compound	symmetry	method	result
Ti2CrPd9	#123	r2SCAN	N(E_F) 0.65 per eV per atom
MgMnPa2O8	#5	r2SCAN	conduction-band density-of-states effective mass 4.5 m_e; N_c at 300 K 2.4e+20 cm⁻³; energy separation to the next conduction band of the same spin 0.10 eV; m_h 4.6 m_e; m_dh* 5.6 m_e; valence band effective density of states N_v at 300 K 3.4e+20 cm⁻³
Sc4Ni2CuGa	R-3m	r2SCAN	N(E_F) 0.58 per eV per atom
CsCaPS4	#11	r²SCAN+rVV10 shifted to the HSE06 gap	long-wavelength limit of the optical refractive index n_∞ 2.06; high-frequency dielectric constant 4.23; refractive index at 589 nm 2.12; double refraction at long wavelengths 0.043; double refraction for 589 nm light 0.053; Abbe's number 23
Cs2PO4	#11	HSE06	magnitude of the largest O magnetic moment within atomic spheres 0.37 μB
C20H17F5N2O2	#1	r²SCAN+rVV10 shifted to the HSE06 gap	n (λ = 589 nm, E at 33° to c) 1.59; principal refractive index at 589 nm (22° from a) 1.76; n(589 nm) at 17° from the b axis 1.76
Sr2NiZrO6	#225	r²SCAN+U shifted to the HSE06 gap	α at 589 nm (direct transitions only) 0.00 per μm; ideal solar cell efficiency for a 0.5 μm thick absorber with direct absorption only 8.1 %
RbSmCdCl6	#163	r²SCAN+rVV10	first-neighbor distance r(Cd–Cl) 2.64 Å; first-neighbor distance r(Sm–Cl) 2.70 Å; first-neighbor distance r(Rb–Cl) 3.24 Å
TiOBr	Pmmn	r²SCAN+U+rVV10	net magnetization 0.00 μB per atom
Sc2WMoC3	#8	r2SCAN	total DOS at the Fermi energy calculated with SOC 0.29 per eV per atom
BaMnWO6	#149	HSE06	computed energy band gap 3.65 eV
titanite-type CaAlTaO5	-	r²SCAN shifted to the HSE06 gap	direct absorption onset at α = 1 μm⁻¹ 5.87 eV; computed blueshift of the absorption onset from the bandgap 0.29 eV; direct absorption onset at α = 10 μm⁻¹ 6.17 eV; α at 589 nm (direct transitions only) 0.00 per μm; ideal solar cell efficiency for a 0.5 μm thick absorber with direct absorption only 0.0 %
Ca2AgZn4Ge3	#115	r2SCAN	germanium 4p occupation number per atom 4.1; germanium 4p band centre (filled states only, Fermi level at zero) -2.97 eV
Rb3InP2	#2	r²SCAN+rVV10	avg. Bader charge (Rb) 0.74 e; avg. Bader charge (In) 0.66 e; avg. Bader charge (P) -1.44 e
Hf5RuRh4	#123	r2SCAN	interband ε_2 at 3 eV 9.8; interband ε_2 at 5 eV 13
BaMg3Pt	#221	r2SCAN	E_form -0.48 eV per atom